[r²SCAN+rVV10] AlN(0001), with three F for every four top Al atoms, surface F atom (bonded to H and Al; level with the adsorbate-free surface's top heavy atom) beside intact adsorbed HF, coverage 1.00 per nm² (remark: the slab has an unscreened polarization field; partly dissociated, with a bond stretched by over 18%; a bond of the surface opens): bond length F-H = 1.14 Å, bond length F-Al = 1.78 Å